Computed values

Calculations on BaSr3F4Cl4 in I4mm with PBE+D3(BJ) (remark: doubtful: it includes the strain energy of another functional's geometry) yield a mixing energy relative to BaFCl and SrFCl in the P4/nmm structure of 10.21 meV/atom.